With r²SCANh, we obtain for GaAl2As3 in Cc a calculated VBM–CBM gap of 2.23 eV.
Calculations on scheelite-type SrZnF₄ with HSE06 yield a calculated VBM–CBM gap of 7.61 eV.
Calculations on hexagonal Ti₅CuBi₃ in P6₃/mcm with revTPSS yield a calculated VBM–CBM gap of 0.00 eV.
With HSE06, we obtain for orthorhombic Gd₃NSe₃ in Pnma a calculated VBM–CBM gap of 1.86 eV.
Calculations on orthorhombic La(CN₂)F in Cmcm with HSE06 yield a calculated VBM–CBM gap of 3.97 eV.
Calculations on orthorhombic cadmium manganite in Fddd with r²SCAN+U yield a calculated VBM–CBM gap of 1.47 eV.
Calculations on trigonal Cd₂O(OH)₂ in P3̄m1 with DD-r²SCANH with spin-orbit coupling yield a calculated VBM–CBM gap of 3.28 eV.
Calculations on tetragonal LiSrN in P4₂/mmc with HSE06 yield a calculated VBM–CBM gap of 1.15 eV.